PET-MAD-S 1.6 (machine-learned potential) gives RbAuClF2 (C2/m) (remark: doubtful: it relaxed to a cell whose proportions differ from the given one's by over 8%) a G_Hill of 5.69 GPa, an E_VRH of 15.13 GPa, a largest normal-mode wavenumber at the simulation cell's Brillouin-zone center of 586.8 cm⁻¹, a Poisson's ratio νH in the Hill approximation of 0.329, a polycrystalline P-wave velocity of 2.125 km/s and a vt (polycrystal) of 1.074 km/s. r²SCAN predicts that Y2S3 (C2/m) has a static dielectric constant of 15.0. r²SCAN predicts that Sr4AgAu3P2Sb2 (Imm2) has a theoretical bandgap energy of 0.00 eV. HISS predicts that BaCdIn3 (I-4m2) (+2% uniaxial strain along [100]) has a density of states N(E) averaged over approximately EF ± 0.2 eV of 0.272 states/eV per atom, an elastic strain energy of 2.407 meV/atom and an axial stress under uniaxial loading (tensile positive) of 1.268 GPa. MACE-MPA-0 (machine-learned potential) predicts that Ti2PtCuAl2 (P-6m2) has an elastic stiffness coefficient c44 of 40.87 GPa, a Poisson's ratio νH in the Hill approximation of 0.316, a polycrystalline P-wave velocity of 5.307 km/s, a vt (polycrystal) of 2.755 km/s and an elastic Debye temperature θD of 372.1 K. r²SCAN gives Ti2N (P-3m1) (under +3.6% shear between [11-20] and [1-100]) an average nearest-neighbour interatomic distance of 2.059 Å, a minimum first-shell coordination distance d_min of N of 2.059 Å and a maximum distance from N to its first-shell neighbors of 2.123 Å. r²SCAN predicts that LiHg2AlSe4 (I-4) ((110) in-plane biaxial strain of +2%) has a lattice constant c of 12.15 Å, a crystal density of 5.855 g cm⁻³, an average nearest-neighbour interatomic distance of 2.499 Å, a minimum first-shell coordination distance d_min of Se of 2.406 Å, a maximum distance from Se to its first-shell neighbors of 2.717 Å and an ε⊥ (normal to the (110) plane) of -1.469 %. GGA-PBEsol gives La3GdY4Bi4 (C2/m) an energy of mixing ΔE_mix (reference states: LaYBi and GdYBi, both in space group I4/mmm) of 6.647 meV/atom, a Poisson's ratio νH in the Hill approximation of 0.247, a polycrystalline P-wave velocity of 3.552 km/s, a vt (polycrystal) of 2.059 km/s and an elastic Debye temperature θD of 220.5 K. GGA-PBEsol gives Ca2In4S5O3 (Cm) (remark: doubtful) a static dielectric constant of 14.9. PET-OMat-S (machine-learned potential) gives CaScS2 (R-3m) a bulk modulus B of 75 GPa. vdW-DF gives LiCuGa2Se4 (I-4) (+1.5% axial strain in the [110] direction) a volume per atom of 25.1 Å^3/atom. PET-MAD-S 1.6 (machine-learned potential) gives Ba2MgP2 (Cmc21) an enthalpy of formation of -1.22 eV per atom. HSE12s gives VZr2Se5S (Cm) (remark: doubtful: the run may have ended in a false, metastable or unconverged electronic or spin state) a net magnetic moment μ of 0.17 Bohr magnetons per atom. GGA-PBEsol gives Hf3VN4 (P-6m2) a bulk modulus B of 282 GPa. r²SCAN predicts that MgAu2SnTe4 (I-4) has a crystal density of 6.607 g cm⁻³, an average nearest-neighbour interatomic distance of 2.755 Å, a unit cell dimension a of 6.407 Å, a lattice constant c of 12.82 Å and an average distance from the Au site to its 4 nearest neighbors of 2.742 Å. HSE predicts that Hf2CoSn3 (Cmmm) has a theoretical bandgap energy of 0.00 eV. GGA-PBEsol predicts that TiTaCu2 (P-6m2) has a bulk modulus B of 151 GPa. PET-OMat-S+D3(BJ) (machine-learned potential) gives Ga4BP5 (I-4m2) a lowest zone-center optical phonon frequency (negative if imaginary) of 79.15 cm⁻¹. GGA-PBEsol predicts that Fr6H2Br3Cl (Cm) has a mean electronic dielectric constant ε∞ of 2.960 and a static refractive index n(0) averaged over directions of 1.720. DFT-LDA predicts that SrAl2O4 (Pnma) (remark: doubtful: it includes the strain energy of another functional's geometry) has an enthalpy of formation of -3.28 eV per atom. When SrAl2O4 (P21) is measured, the formation enthalpy is -3.438 eV/atom (298 K). SCAN gives La2Au (P-3m1) (same cell size and shape as La2Ir) a theoretical bandgap energy of 0.00 eV. vdW-DF2 gives RhSc2AlS6 (R-3) a bulk modulus B of 65 GPa. rev-vdW-DF2 gives Al4Si4AsP3 (Cm) (remark: doubtful: it includes the strain energy of another functional's geometry) an energy of mixing ΔE_mix (reference states: AlSiP and AlSiAs, both in space group P3m1) of 1.214 meV/atom. sX-LDA gives Ni2In-type CaF2 a theoretical bandgap energy of 8.37 eV. Experiment gives CaF2 (Fm-3m) a band gap of 12.0 eV (approximate value).